amorphous InGaZnO4 of low density (4.75 g/cm³), O atom (bonded to 1 In, 1 Ga and 1 Zn; 3.49 Å from the defect) at interstitial H (charge +1; as a hydroxyl; nearest metals Ga at 2.6 Å, In at 2.8 Å, Ga at 2.9 Å, Zn at 3.0 Å and Zn at 3.4 Å); r2SCAN (remark: such values missed their lab check; a learned potential made the glass); ¹⁷O QCC (C_Q) 4.77 MHz; EFG asymmetry parameter η 0.52